PBEsol run on GaN, La substitutional on Ga, zero net charge (remark: from a small supercell, whose images affect the defect strongly) finished: distance from La to N (the 3 nearest N) = 2.26 Å, stretching force constant between La and N (the 3 nearest N) = 9.2 eV/Å², distance from La to N (the 4th nearest N) = 2.30 Å, stretching force constant between La and N (the 4th nearest N) = 7.8 eV/Å²